Calculated properties

- TaNbO4 [P-42_1m], [001], [100] shear strain component = +0.75%: PBE density of states within about 0.4 eV of the Fermi level 0.457 states/eV per atom, energy relative to the unstrained cell 0.197 meV/atom, shear stress 0.704 GPa
- Ta2NbMoSe8 [P3m1]: vdW-DF-cx (remark: doubtful) density of states within about 0.4 eV of the Fermi level 0.522 states/eV per atom
- lithium vanadium disulfide [C2/m]: vdW-DF-cx density of states within about 0.4 eV of the Fermi level 0.612 states/eV per atom, largest spin moment on one atom 1.502 μB
- RuPtAg2Al8 [C2], lattice parameters set to RuPtCu2Al8 values: revPBE density of states within about 0.4 eV of the Fermi level 0.434 states/eV per atom
- In5TlBi6 [P-4m2]: PBE (remark: doubtful) density of states within about 0.4 eV of the Fermi level 0.326 states/eV per atom
- CoGe2 [Cmce]: r2SCAN density of states within about 0.4 eV of the Fermi level 0.360 states/eV per atom
- HfZrMo4N6 [C2/m]: r2SCAN density of states within about 0.4 eV of the Fermi level 0.449 states/eV per atom
- Al3B5N8 [P3m1]: PBE+D4 density of states within about 0.4 eV of the Fermi level 0.176 states/eV per atom
- CoPdNi2Si8 [Cm], (010) biaxial strain, ε∥ = +1.6%, ε⊥ = 0: r2SCAN density of states within about 0.4 eV of the Fermi level 0.210 states/eV per atom, mean in-plane stress, positive in tension 5.558 GPa
- Nb7MoN8 [Pmm2], +0.8% biaxial strain in the (010) plane: rev-vdW-DF2 density of states within about 0.4 eV of the Fermi level 0.231 states/eV per atom
- Ga3B3N4As2 [P3m1], lattice parameters set to Ga3B3N4P2 values: rev-vdW-DF2 density of states within about 0.4 eV of the Fermi level 0.320 states/eV per atom
- HfZrMo2N4 [P-6m2]: LDA density of states within about 0.4 eV of the Fermi level 0.299 states/eV per atom